* low-density amorphous InGaZnO4 (4.75 g/cm³), O atom (bonded to 3 In and 1 Ga; 3.03 Å from the defect) at an O vacancy (charge +2; the missing O was bonded to 3 In and 1 Ga; nearest metals In at 2.4 Å, In at 2.6 Å, Ga at 2.7 Å, In at 3.0 Å and Zn at 3.6 Å): HSE06 on r2SCAN geometries (remark: such values missed their lab check; a learned potential made the glass; the structure isn't a minimum in HSE06; includes a lasting rearrangement of the glass; the sign means little, as η is near 1) ¹⁷O NMR quadrupolar coupling parameter C_Q -3.05 MHz
* 0.25 ML O(hcp)/Ru(0001)-(2×2), surface O atom (bonded to 3 Ru, and to Si of the adsorbate; 0.2 Å above the adsorbate-free surface's top heavy atom) beside reacted SiH(NMe2)3 (split into C6H18N3Si (on O) and H (on Ru)), coverage 0.99 per nm²: r2SCAN+rVV10 (remark: other products may be lower) O-Ru bond length (min) 2.14 Å, longest O-Ru bond distance 2.16 Å, O(surface)-Si(adsorbate) bond distance 1.67 Å